First-principles data

wurtzite ZnO in P63mc, Na on Zn's site next to a vacancy of O, charge 0, spin 1/2, about Cs symmetry, nucleus: O with 4 Zn at 1.94 to 1.99 Å, 1.94 Å from the atom with the most spin, mean of 2 alike by HSE06 hybrid DFT (remark: this charge is never the stable one) → principal component of A(¹⁷O) with the smallest absolute value -17.4 MHz, ¹⁷O HFC principal value Aii (second largest in magnitude) -17.5 MHz, ¹⁷O principal hyperfine coupling constant (largest in magnitude) -29.8 MHz, core spin-polarisation contribution to A_iso(¹⁷O) 3.02 MHz
monoclinic gallium(III) oxide, substitutional Mg impurity at the Ga site adjacent to a substitutional Sn impurity at the Ga site, charge +1, spin 1/2, on the Ga site with 6 O at a mean 2.00 Å and the Ga site with 6 O at a mean 2.00 Å, about C1 symmetry, nucleus: Mg with 6 O at 1.98 to 2.12 Å, part of the defect, 2.12 Å from the atom with the most spin by r2SCAN on HSE06 geometries (remark: the isotropic part lacks core polarization) → isotropic HFCC of magnesium-25 2.08 MHz, axial component b of the ²⁵Mg hyperfine tensor (A∥ = A_iso + 2b) -0.19 MHz
Re monomer on bare RuAl(110), adsorbed without reacting with the surface by r2SCAN+rVV10 (remark: this method missed its lab check; the program warned about an electronic state; the slab's magnetism may be an artefact) → −E_ads, relative to the free atom (positive for stable adsorption) 5.63 eV
interstitial Ir in amorphous La₂Si₂O₇, charge state -1, ground-state site in each structural model, averaged over models by r2SCAN meta-GGA (remark: a learned potential made the glass) → Ir Bader charge -0.43 e, net spin magnetization 0.0 μB
the reaction Ru(tmm)(CO)3* + O* → Ru(CO)3* + CH2C(CH2)CH2O* on Ru(10-11), tmm: trimethylenemethane by harmonic transition-state theory on RPBE//rev-vdW-DF2 (remark: a ligand is bound by another atom than usual; only an estimate, as no saddle converged) → common logarithm of the rate constant of the back reaction in s⁻¹ per site, at 300 °C and unit coverages 2.6
diamond cubic Si in Fd-3m, B on Si's site next to N on Si's site, net spin 0 μB at charge 0 and 1 μB at charge -1 by DD-r2SCAN (remark: from an extrapolated curve; such barriers missed their lab check, and real ones can be far lower) → classical h⁺ capture barrier (CCD curve crossing, q_initial = -1) 1.35 eV
gas-phase dissociative electron attachment e⁻ + Pd(NH2)(hfac) → Pd(hfac) + NH2⁻, hfac: hexafluoroacetylacetonato by r2SCAN-D4//ωB97X-D3(BJ) (remark: not checked against measurements) → 0 K thermochemical limit for the reaction 1.71 eV
OH-terminated α-cristobalite SiO₂(101) with 4.9 single Si-OH groups per nm², band of the O-C stretch of CH3 bonded to O (mixed with the Hf-O stretch of O bonded to C and Hf; the higher in wavenumber of 2 such; one mode per cell) at the reacting site after the step O-Hf(OMe)3* + H2S → O-Hf(OMe)2(SH)* + MeOH (earlier: Hf(OMe)4 monomer binds at O-H and loses OMe as MeOH), cell covering 1.6 square nanometres by rev-vdW-DF2 (remark: such values missed their lab check in r2SCAN+rVV10; the product may have lower forms) → harmonic normal-mode frequency 1179 1/cm
HZO in Pc, No. 7, substitutional C impurity at the O site adjacent to a substitutional Mg impurity at the Hf site, polar orthorhombic phase, Hf and Zr in alternate (001) planes, charge -1, spin 1/2, on the O site with 2 Hf and 1 Zr at a mean 2.11 Å, about C1 symmetry, nucleus: O with 2 Hf at 2.06 to 2.38 Å and 2 Zr at 2.14 to 2.18 Å, 2.51 Å from the atom with the most spin by HSE06 hybrid DFT → p contribution to the site's PAW-sphere spin magnetisation 0.025 electrons
amorphous gallium zinc oxide with an atomic Ga:Zn ratio of 1:1, O atom (bonded to 2 Ga and 2 Zn; 3.35 Å from the defect) at interstitial H (charge +1; as a hydroxyl; nearest metals Ga at 2.4 Å, Zn at 2.4 Å, Ga at 2.7 Å, Ga at 2.7 Å and Zn at 2.9 Å) by HSE06 on r2SCAN geometries (remark: such values missed their lab check; a learned potential made the glass; includes a lasting rearrangement of the glass) → ¹⁷O quadrupolar coupling constant C_Q 4.25 MHz
amorphous indium gallium oxide with an atomic In:Ga ratio of 1:5, O atom (bonded to 1 In and 2 Ga; 3.80 Å from the defect) at an O vacancy (charge +2; the missing O was bonded to 1 In and 2 Ga; nearest metals Ga at 2.2 Å, In at 2.3 Å, Ga at 2.7 Å, Ga at 2.9 Å and Ga at 3.3 Å) by r2SCAN meta-GGA (remark: such values missed their lab check; a learned potential made the glass) → ¹⁷O quadrupolar coupling constant C_Q 6.38 MHz, quadrupolar asymmetry parameter ηQ 0.31
bare Au(111), ordered monolayer of the carboxylic acid C7H6O2 (R-COOH → RCOO* + ½ H2, R = phenyl), 4.58 molecules per nm², 2 per cell by rev-vdW-DF2 (remark: without the herringbone reconstruction) → mean number of surface anchoring bonds 2 per molecule, average O–Au bond length (molecule–surface) 2.23 angstrom
Cl occupying the oxygen site in amorphous 1:1:2 In-Ga-Zn oxide, O site, d(O–Zn) = 1.93, 2.01, 2.11 Å and d(O–In) = 2.08 Å in the defect-free cell by HSE06 hybrid DFT (remark: a learned potential made the glass; not checked against measurements; one site in one model; includes a lasting rearrangement of the glass) → reaction energy ΔE for V_O (charge 0) + ½Cl₂ → filled site (charge +1) with EF at the conduction band minimum (negative if favourable) -1.51 eV
monoclinic hafnia, substitutional In impurity at the Hf site adjacent to a substitutional Ta impurity at the Hf site, charge -1, spin 1/2, about C1 symmetry, nucleus: Hf with 7 O at 2.05 to 2.25 Å, 3.43 Å from the atom with the most spin by r2SCAN on HSE06 geometries → net unpaired spin inside the atomic Voronoi polyhedron 0.011 electrons
hydroxylated MgO(111) surface (13.1 bridging OH/nm²), band of the Si-O stretch of O bonded to three Mg and Si (mixed with the symmetric Mg-O stretch of O bonded to three Mg and Si; one mode per cell) at the reacting site after the step O-H* + SiMe3(NMe2) → O-SiMe3* + HNMe2, cell covering 0.9 square nanometres by rev-vdW-DF2 (remark: such values missed their lab check in r2SCAN+rVV10; the product may have lower forms) → harmonic normal-mode frequency 938 1/cm
amorphous mixed oxide of indium, gallium and zinc in the atomic proportions 4:1:1, O atom (bonded to 3 In at 2.11 to 2.15 Å), defect-free quenched configuration #7 by HSE06 on r2SCAN geometries (remark: such values missed their lab check; a learned potential made the glass) → ¹⁷O quadrupolar coupling constant C_Q 6.00 MHz